DFT results

- Hg1 Po1 Rb2 S1 (space group P2_1/m): r²SCAN+rVV10 E_form -0.87 eV/atom
- Ga3 Ir4 Mg1 Y2 (space group P-4m2): r2SCAN average Y Bader charge 1.86 e, average Mg Bader charge 1.55 e, average Ir Bader charge -1.58 e, average Ga Bader charge 0.34 e